DFT results

Within r²SCAN+DMFT at 600 K with a fixed double counting, monoclinic Ga3Fe2Mn in C2/m (double counting: fixed, bands: r2scan, kelvin: 600) is found to have a relative change in ρ at one-tenth of the assumed scattering rate of 5 %, a thermoelectric power factor S²σ of the paramagnetic phase at 600 K from DMFT of 0.0 μW/(cm K²) and a paramagnetic DMFT electronic thermal conductivity at 600 K of 8.6 W/(m K).
Ni16Mn6Si7 G-phase was studied in r²SCAN+DMFT at 600 K with a fixed double counting, where its relative change in ρ at one-tenth of the assumed scattering rate equals 5 %, its thermoelectric power factor S²σ of the paramagnetic phase at 600 K from DMFT equals 0.1 μW/(cm K²) and its paramagnetic DMFT electronic thermal conductivity at 600 K equals 10.6 W/(m K).